## YIn2N3 (Immm), (010) surface, 9.6 Å film
PBE0@PBE results
ionization energy: 4.99 eV

## CSi₅ (#119)
GGA-PBEsol results
lattice constant a: 3.569 Å
lattice constant c: 15.41 Å
density: 2.579 g/cm³
mean distance to the nearest neighbour: 2.161 Å
mean distance from C to its 4 nearest neighbours: 2.037 Å